Computed values

When the insertion of SiH2 into H3Si-SiH3 is calculated with CCSD(T) (PySCF, basis: cc-pV(T+d)Z), the singlet-triplet gap of the attacker is 85.62 kJ/mol.
We ran CCSD(T) (Psi4, basis: cc-pV(T+d)Z) on the insertion of Ga(CH3) into H3Si-SiH3 and found that its singlet-triplet gap of the attacker is 216.87 kJ/mol.